compound	space group	functional	result
orthorhombic N1 Zn1 Zr2	Cmcm	DFT (r2SCAN)	density 6.967 g/cm³; mean distance to the nearest neighbour 2.331 Å; lattice constant a 3.284 Å; lattice constant b 17.12 Å; lattice constant c 4.440 Å; mean distance from N to its 6 nearest neighbours 2.261 Å
monoclinic Co2 Pd1 Se4	C2/m	DFT (r2SCAN)	density 7.232 g/cm³; mean distance to the nearest neighbour 2.400 Å; lattice constant a 12.77 Å; lattice constant b 3.562 Å; lattice constant c 6.135 Å; β of the conventional cell 117.2 °
orthorhombic Al6 As4 Ga1 In1 P4	Imm2	hybrid DFT (HSE06)	density 3.593 g/cm³; mean distance to the nearest neighbour 2.410 Å; lattice constant a 7.953 Å; lattice constant b 7.959 Å; lattice constant c 11.24 Å; mean distance from In to its 4 nearest neighbours 2.538 Å
trigonal Ba2 Ni1 O6 Pt1	P3m1	DFT (PBEsol)	density 7.354 g/cm³; mean distance to the nearest neighbour 2.083 Å; lattice constant a 5.624 Å; lattice constant c 5.146 Å; mean distance from Ni to its 6 nearest neighbours 1.888 Å; mean distance from Pt to its 6 nearest neighbours 2.015 Å